Computed values

HSE predicts that YOI (space group P4/nmm, #129) has a calculated least direct gap of 4.72 eV, a calculated band gap with spin-orbit coupling of 4.18 eV and a calculated least direct gap with spin-orbit coupling of 4.37 eV.
HSE predicts that Rb2BaNpTe4 (rubidium barium neptunium telluride) (space group P2/m, #10) has a calculated least direct gap of 1.30 eV.
r²SCAN gives CuInZrSe3 (copper indium zirconium selenide) (space group Cmcm, #63) a calculated least direct gap of 0.44 eV.
In experiments on Bi2CuO4 (P4/ncc), the band gap is 1.8 eV (p-type). HSE predicts that Bi2CuO4 (bismuth copper oxide) (space group I4cm, #108) has a calculated least direct gap of 3.35 eV and a calculated band gap with spin-orbit coupling of 3.21 eV.
HSE gives C5H10N2O2 (space group P21/c, #14) a calculated least direct gap of 5.81 eV and a calculated band gap with spin-orbit coupling of 5.81 eV.
r²SCAN predicts that La2Th5O13 (lanthanum thorium oxide) (space group R3m, #160) has a calculated least direct gap of 3.08 eV and a calculated band gap with spin-orbit coupling of 2.58 eV.
HSE predicts that Li2VBr4 (space group Cmmm) has a calculated least direct gap of 4.23 eV.
HSE gives NaCa4F10 (sodium calcium fluoride) (space group C2/m, #12) a calculated least direct gap of 2.89 eV.
HSE gives orthorhombic WO2 (space group Pnma, #62) a calculated least direct gap of 1.63 eV and a calculated band gap with spin-orbit coupling of 1.55 eV.
HSE gives K4AuI3 (potassium gold iodide) (space group Cmmm, #65) a calculated least direct gap of 3.69 eV, a calculated band gap with spin-orbit coupling of 3.63 eV and a calculated least direct gap with spin-orbit coupling of 3.63 eV.
HSE gives WF5 (tungsten fluoride) (space group C2/c, #15) a calculated least direct gap of 1.76 eV.
HSE predicts that NaCeTe2 (sodium cerium telluride) (space group R-3m, #166) has a calculated least direct gap of 2.27 eV.
GW (G₀W₀@r2SCAN) gives spinel MgRh2O4 a calculated least direct gap of 2.86 eV, a quasiparticle weight at valence top of 0.73, a quasiparticle weight at conduction bottom of 0.76, a calculated band gap with spin-orbit coupling of 2.86 eV and a calculated least direct gap with spin-orbit coupling of 2.86 eV.
r2SCAN+rVV10 predicts that Rb2PaCl7 (rubidium protactinium chloride) (space group C2/c, #15) has a calculated least direct gap of 2.29 eV and a calculated band gap with spin-orbit coupling of 2.07 eV.
HSE gives Rb2KMnO4 (rubidium potassium manganese oxide) (space group Imm2, #44) a calculated least direct gap of 3.67 eV.
HSE gives Na3Li3HgCl8 (space group R-3m) a calculated least direct gap of 3.90 eV, a calculated band gap with spin-orbit coupling of 3.87 eV and a calculated least direct gap with spin-orbit coupling of 3.87 eV.
HSE gives TiTa3(PO4)6 (space group P1, #1) a calculated least direct gap of 2.08 eV and a calculated band gap with spin-orbit coupling of 1.99 eV.
HSE predicts that Rb2Sc2SnS6 (rubidium scandium tin sulfide) (space group C2/m, #12) has a calculated least direct gap of 2.65 eV, a calculated band gap with spin-orbit coupling of 2.17 eV and a calculated least direct gap with spin-orbit coupling of 2.65 eV.
HSE predicts that Hf3TeCl7 (space group Cm, #8) has a calculated least direct gap of 1.02 eV and a calculated band gap with spin-orbit coupling of 0.99 eV.
HSE predicts that LaHgO2Br (space group P21/m, #11) has a calculated least direct gap of 3.87 eV, a calculated band gap with spin-orbit coupling of 3.76 eV and a calculated least direct gap with spin-orbit coupling of 3.76 eV.
HSE gives CH3NH3SnBr3 (space group Pm, #6) a calculated least direct gap of 1.27 eV, a calculated band gap with spin-orbit coupling of 1.00 eV and a calculated least direct gap with spin-orbit coupling of 1.00 eV.
HSE gives Ca3Ti5O12 (calcium titanium oxide) (space group C2/c, #15) a calculated least direct gap of 2.36 eV.
r²SCAN predicts that RaBi6O4(PO4)4 (space group P-1, #2) has a calculated least direct gap of 4.18 eV and a calculated band gap with spin-orbit coupling of 3.53 eV.
HSE predicts that NaAuF6 (sodium gold fluoride) (space group R-3, #148) has a calculated least direct gap of 4.54 eV, a calculated band gap with spin-orbit coupling of 4.50 eV and a calculated least direct gap with spin-orbit coupling of 4.50 eV.